r²SCAN+rVV10 run on initially bare cubic TaN(100) after substitution of 5.2 N per nm², each by 3 F, 0.77 nm² slab cell (remark: a rebuilt layer, which a real surface needn't reach; from a provisional projection; r2SCAN+rVV10's magnetism here may be an artefact; the slab may be too thin; the starting surface has a lower form) finished: bond-averaged F–Ta ICOHP for added F with 2-fold Ta coordination and at least one bonded Ta more than 0.6 Å above it = -3.86 eV, average F-Ta bond order (ICOBI) for added F bonded to 2 Ta (at least one of them more than 0.6 Å above the F) = 0.36